Simulation summary

otherwise hydrogen-covered silicon (110) face, band of the Si-H stretch of SiH bonded to Ge and two Si (one mode per cell) beside the reacting site before the step Si2H6(g) → Si2H5* + H* (at two bonded surface atoms (bare Ge and bare Ge)), 1.3 nm² surface cell
functional: DFT-PBEsol
remark: not checked against measurements; rough, from few k-points
infrared intensity per cell, sum of the two in-plane polarizations: 60 km/mol